Calculated properties

According to DFT (r2SCAN), NbNi9Ge2 (space group P4/mmm) has a unscreened plasma energy of free electrons of 2.16 eV, a least unscreened plasma energy over polarisations of 1.21 eV, a lowest plasmon of 17.44 eV, a plasmonic quality −ε1/ε2 at 633 nm of 0.24, a sunlight absorbed by an opaque piece of 36 % and a daylight through a 10 nm film of 17 %.

According to r2SCAN+rVV10, Bi2CuPdBa2 (space group P-6m2, #187) has a unscreened plasma energy of free electrons of 3.01 eV, a least unscreened plasma energy over polarisations of 0.25 eV, a lowest plasmon of 10.25 eV, a sunlight absorbed by an opaque piece of 58 %, a daylight through a 10 nm film of 36 % and a width of hyperbolic range of 0.29 eV.

According to DFT (r2SCAN), Ir2SrSi2 (space group P4/nmm, #129) has a unscreened plasma energy of free electrons of 4.12 eV, a least unscreened plasma energy over polarisations of 2.07 eV, a lowest plasmon of 17.13 eV, a plasmonic quality −ε1/ε2 at 633 nm of 0.38, a sunlight absorbed by an opaque piece of 41 % and a daylight through a 10 nm film of 35 %.

According to DFT (r2SCAN), AgPt2Zr2 (space group P4/mbm, #127) has a unscreened plasma energy of free electrons of 4.12 eV, a least unscreened plasma energy over polarisations of 3.92 eV, a lowest plasmon of 10.74 eV, a sunlight absorbed by an opaque piece of 44 %, a daylight through a 10 nm film of 29 % and a width of hyperbolic range of 0.00 eV.

According to DFT (r2SCAN), Mg3Pt4In4 (space group Immm) has a unscreened plasma energy of free electrons of 5.10 eV, a least unscreened plasma energy over polarisations of 4.52 eV, a lowest plasmon of 11.27 eV, a plasmonic quality −ε1/ε2 at 633 nm of 0.89, a sunlight absorbed by an opaque piece of 28 % and a daylight through a 10 nm film of 27 %.

At the r2SCAN+U level, Cr4Cu3BiO12 (space group Im-3, #204) shows a unscreened plasma energy of free electrons of 1.52 eV, a lowest plasmon of 9.24 eV, a sunlight absorbed by an opaque piece of 77 %, a daylight through a 10 nm film of 73 % and a mean interband ε2 from 800 to 2500 nm of 5.3.

According to DFT (r2SCAN), SnIrRuSc (space group F-43m, #216) has a unscreened plasma energy of free electrons of 1.60 eV, a lowest plasmon of 14.71 eV, a sunlight absorbed by an opaque piece of 50 %, a daylight through a 10 nm film of 25 % and a mean interband ε2 from 800 to 2500 nm of 21.

At the DFT (r2SCAN) level, GaCu3 (space group Imm2, #44) shows a unscreened plasma energy of free electrons of 8.02 eV, a least unscreened plasma energy over polarisations of 7.83 eV, a lowest plasmon of 14.10 eV, a plasmonic quality −ε1/ε2 at 633 nm of 1.2, a sunlight absorbed by an opaque piece of 25 % and a daylight through a 10 nm film of 34 %.

At the r2SCAN+rVV10 level, La2Te (space group Cmcm, #63) shows a unscreened plasma energy of free electrons of 3.25 eV, a least unscreened plasma energy over polarisations of 1.77 eV, a lowest plasmon of 2.67 eV, a width of clear window above plasmon of 0.00 eV, a plasmonic quality −ε1/ε2 at 633 nm of 0.41 and a sunlight absorbed by an opaque piece of 44 %.

At the DFT (r2SCAN) level, AuPtMg4 (space group P4/mmm, #123) shows a unscreened plasma energy of free electrons of 6.41 eV, a lowest plasmon of 7.93 eV, a plasmonic quality −ε1/ε2 at 633 nm of 1.3, a sunlight absorbed by an opaque piece of 24 %, a daylight through a 10 nm film of 27 % and a width of hyperbolic range of 0.00 eV.

According to DFT (r2SCAN), CuPtCa2 (space group Amm2, #38) has a unscreened plasma energy of free electrons of 4.19 eV, a least unscreened plasma energy over polarisations of 3.19 eV, a lowest plasmon of 6.92 eV, a plasmonic quality −ε1/ε2 at 633 nm of 0.14, a sunlight absorbed by an opaque piece of 46 % and a daylight through a 10 nm film of 34 %.

According to DFT (r2SCAN), LaAg4Zn (space group F-43m) has a unscreened plasma energy of free electrons of 4.18 eV, a lowest plasmon of 9.89 eV, a plasmonic quality −ε1/ε2 at 633 nm of 0.64, a sunlight absorbed by an opaque piece of 36 %, a daylight through a 10 nm film of 26 % and a mean interband ε2 from 800 to 2500 nm of 42.

According to DFT (r2SCAN), Ti2Mn (space group I4/mmm) has a unscreened plasma energy of free electrons of 3.58 eV, a least unscreened plasma energy over polarisations of 3.28 eV, a lowest plasmon of 9.90 eV, a sunlight absorbed by an opaque piece of 44 %, a daylight through a 10 nm film of 15 % and a width of hyperbolic range of 0.00 eV.

At the r2SCAN+rVV10 level, W3NbTe6Se2 (space group Pmm2, #25) shows a unscreened plasma energy of free electrons of 1.44 eV, a least unscreened plasma energy over polarisations of 0.46 eV, a lowest plasmon of 19.87 eV, a sunlight absorbed by an opaque piece of 63 %, a daylight through a 10 nm film of 30 % and a width of hyperbolic range of 0.01 eV.

According to DFT (r2SCAN), BiSnCoLa4 (space group Cmcm, #63) has a unscreened plasma energy of free electrons of 2.32 eV, a least unscreened plasma energy over polarisations of 1.60 eV, a lowest plasmon of 10.93 eV, a sunlight absorbed by an opaque piece of 53 %, a daylight through a 10 nm film of 29 % and a width of hyperbolic range of 0.00 eV.

At the DFT (r2SCAN) level, TiAs2 (titanium diarsenide) (space group Pnma, #62) shows a unscreened plasma energy of free electrons of 1.89 eV, a least unscreened plasma energy over polarisations of 1.35 eV, a lowest plasmon of 19.78 eV, a sunlight absorbed by an opaque piece of 45 %, a daylight through a 10 nm film of 14 % and a width of hyperbolic range of 0.00 eV.

According to DFT (r2SCAN), Zn11AgSr (space group C2/m, #12) has a unscreened plasma energy of free electrons of 6.03 eV, a least unscreened plasma energy over polarisations of 5.10 eV, a lowest plasmon of 11.34 eV, a plasmonic quality −ε1/ε2 at 633 nm of 0.67, a sunlight absorbed by an opaque piece of 23 % and a daylight through a 10 nm film of 15 %.

According to DFT (r2SCAN), LuAlSi (space group Cmcm) has a unscreened plasma energy of free electrons of 4.51 eV, a least unscreened plasma energy over polarisations of 3.39 eV, a lowest plasmon of 16.36 eV, a sunlight absorbed by an opaque piece of 44 %, a daylight through a 10 nm film of 20 % and a width of hyperbolic range of 0.00 eV.

According to r2SCAN+rVV10, MgZrSb2 (space group Imm2) has a unscreened plasma energy of free electrons of 2.33 eV, a least unscreened plasma energy over polarisations of 2.00 eV, a lowest plasmon of 15.47 eV, a sunlight absorbed by an opaque piece of 51 %, a daylight through a 10 nm film of 26 % and a width of hyperbolic range of 0.00 eV.

At the DFT (r2SCAN) level, Zr2Hf2O (space group P4/mmm, #123) shows a unscreened plasma energy of free electrons of 4.57 eV, a least unscreened plasma energy over polarisations of 4.50 eV, a lowest plasmon of 15.11 eV, a sunlight absorbed by an opaque piece of 41 %, a daylight through a 10 nm film of 17 % and a width of hyperbolic range of 0.00 eV.

At the DFT (r2SCAN) level, Pt5Sr2Si3 (space group Ibam, #72) shows a unscreened plasma energy of free electrons of 3.30 eV, a least unscreened plasma energy over polarisations of 2.15 eV, a lowest plasmon of 13.37 eV, a plasmonic quality −ε1/ε2 at 633 nm of 0.53, a sunlight absorbed by an opaque piece of 39 % and a daylight through a 10 nm film of 34 %.

According to DFT (r2SCAN), Ca2Mg3Ga (space group Cm) has a unscreened plasma energy of free electrons of 3.72 eV, a least unscreened plasma energy over polarisations of 2.83 eV, a lowest plasmon of 10.77 eV, a plasmonic quality −ε1/ε2 at 633 nm of 1.1, a sunlight absorbed by an opaque piece of 28 % and a daylight through a 10 nm film of 36 %.

At the DFT (r2SCAN) level, La3Ru2Zn9 (space group Immm) shows a unscreened plasma energy of free electrons of 3.27 eV, a least unscreened plasma energy over polarisations of 2.96 eV, a lowest plasmon of 12.75 eV, a plasmonic quality −ε1/ε2 at 633 nm of 0.49, a sunlight absorbed by an opaque piece of 35 % and a daylight through a 10 nm film of 24 %.

At the DFT (r2SCAN) level, Sr2Cu4GeSb3 (space group P-4m2) shows a unscreened plasma energy of free electrons of 3.04 eV, a least unscreened plasma energy over polarisations of 2.71 eV, a lowest plasmon of 13.75 eV, a sunlight absorbed by an opaque piece of 48 %, a daylight through a 10 nm film of 40 % and a width of hyperbolic range of 0.27 eV.